{"formula": "sulvanite Cu3NbTe4", "sg": "P-43m", "case": "temperature: 600, bands: hse06, doping: 21", "xc": "Boltzmann transport at a constant relaxation time (r²SCAN's bands fitted to HSE06's, with spin-orbit coupling)", "n-type Seebeck coefficient S (CRTA, n = 10²¹ cm⁻³, T = 600 K) [μV/K]": -119, "electron conductivity effective mass at n = 10²¹ cm⁻³ and 600 K [mₑ]": 1.36, "electron complexity factor at 600 K and n = 10²¹ cm⁻³": 2.1, "maximum n-type power factor at 600 K (τ = 10 fs) [μW/(cm K²)]": 31.6, "n-type PF_max (best axis, 600 K, τ = 10 fs) [μW/(cm K²)]": 31.6, "n-type power factor anisotropy at 600 K (best-axis peak over worst-axis value at the same doping)": 1.0}